When Ba2Pd6SiSb (space group R-3m) is calculated with r2SCAN, the Sb 5s orbital occupancy per atom is 1.5, the occupied Sb 5s band center relative to the Fermi level is -10.49 eV, the Sb 5p orbital occupancy per atom is 3.8 and the occupied Sb 5p band center relative to the Fermi level is -3.52 eV. When Mg₃O₁₄P₂Pb₃Te (space group P321, trigonal) is calculated with r2SCAN, the Pb 6s orbital occupancy per atom is 1.9, the DOS-weighted average of E − E_VBM over occupied Pb 6s states is -4.89 eV, the Pb 6p orbital occupancy per atom is 0.9, the DOS-weighted average of E − E_VBM over occupied Pb 6p states is -2.70 eV, the P 3p orbital occupancy per atom is 1.0 and the DOS-weighted average of E − E_VBM over occupied P 3p states is -4.92 eV. When F₈Na₂PdSn (space group P1̄, triclinic) is calculated with r2SCAN, the F 2p orbital occupancy per atom is 5.6 and the DOS-weighted average of E − E_VBM over occupied F 2p states is -4.23 eV. When Ag2Hf(PO4)2 (space group P-3) is calculated with r2SCAN, the O 2p orbital occupancy per atom is 5.0 and the DOS-weighted average of E − E_VBM over occupied O 2p states is -3.51 eV. When B₁₄FeY (space group Imma, orthorhombic) is calculated with r2SCAN, the Y 4d orbital occupancy per atom is 1.8, the occupied Y 4d band center relative to the Fermi level is -5.16 eV, the Fe 3d orbital occupancy per atom is 6.6, the occupied Fe 3d band center relative to the Fermi level is -3.22 eV, the B 2p orbital occupancy per atom is 2.4 and the occupied B 2p band center relative to the Fermi level is -6.40 eV. We ran r2SCAN on AuPt₂Ti₂ (space group P4/mbm, tetragonal) and found that its Ti 3d orbital occupancy per atom is 2.9, its occupied Ti 3d band center relative to the Fermi level is -2.58 eV, its Pt 5d orbital occupancy per atom is 8.9, its occupied Pt 5d band center relative to the Fermi level is -4.38 eV, its Au 5d orbital occupancy per atom is 9.7 and its occupied Au 5d band center relative to the Fermi level is -4.59 eV. We ran r2SCAN on Fe₂Ni₆W (space group C2/m, monoclinic) and found that its W 5d orbital occupancy per atom is 5.1, its occupied W 5d band center relative to the Fermi level is -3.58 eV, its Fe 3d orbital occupancy per atom is 6.7, its occupied Fe 3d band center relative to the Fermi level is -3.16 eV, its Ni 3d orbital occupancy per atom is 8.8 and its occupied Ni 3d band center relative to the Fermi level is -2.24 eV. We ran r2SCAN+rVV10 on Cl₆H₂Ru (space group C2/c, monoclinic) and found that its Ru 4d orbital occupancy per atom is 6.3, its DOS-weighted average of E − E_VBM over occupied Ru 4d states is -3.38 eV, its H 1s orbital occupancy per atom is 0.4, its DOS-weighted average of E − E_VBM over occupied H 1s states is -5.89 eV, its Cl 3p orbital occupancy per atom is 5.3 and its DOS-weighted average of E − E_VBM over occupied Cl 3p states is -2.97 eV. We ran r2SCAN+rVV10 on C₁₀H₁₄N₂O₄ (space group P1̄, triclinic) and found that its C 2p orbital occupancy per atom is 2.6, its DOS-weighted average of E − E_VBM over occupied C 2p states is -5.75 eV, its H 1s orbital occupancy per atom is 0.6, its DOS-weighted average of E − E_VBM over occupied H 1s states is -6.15 eV, its O 2p orbital occupancy per atom is 4.7 and its DOS-weighted average of E − E_VBM over occupied O 2p states is -3.79 eV. When C₁₂H₇ClFN₃ (space group P1̄, triclinic) is calculated with r2SCAN+rVV10, the C 2p orbital occupancy per atom is 2.7, the DOS-weighted average of E − E_VBM over occupied C 2p states is -5.32 eV, the H 1s orbital occupancy per atom is 0.7, the DOS-weighted average of E − E_VBM over occupied H 1s states is -6.43 eV, the N 2p orbital occupancy per atom is 3.4 and the DOS-weighted average of E − E_VBM over occupied N 2p states is -4.98 eV. When Rb6PoO6 (space group R-3) is calculated with r2SCAN, the Rb 4p orbital occupancy per atom is 6.0, the DOS-weighted average of E − E_VBM over occupied Rb 4p states is -10.27 eV, the Po 6p orbital occupancy per atom is 1.4, the DOS-weighted average of E − E_VBM over occupied Po 6p states is -3.61 eV, the O 2p orbital occupancy per atom is 5.2 and the DOS-weighted average of E − E_VBM over occupied O 2p states is -0.98 eV. When AlZr₂ (space group I4/mcm, tetragonal) is calculated with r2SCAN, the Zr 4d orbital occupancy per atom is 3.0, the occupied Zr 4d band center relative to the Fermi level is -1.00 eV, the Al 3p orbital occupancy per atom is 2.4 and the occupied Al 3p band center relative to the Fermi level is -1.89 eV.